Computed values

Formula & Symmetry & System & Theory & Remark & ΔE_f [eV] \\
\hline
Ni2GaGeO6 & R3 & neutral Ga vacancy, 40-atom cell, from the pure elements & rev-vdW-DF2 & doubtful: it includes the strain energy of another functional's geometry & 4.59 \\
Zr6AgIn & Pm-3 & neutral In vacancy, 32-atom cell, from the pure elements & LDA & doubtful: it includes the strain energy of another functional's geometry & 4.29 \\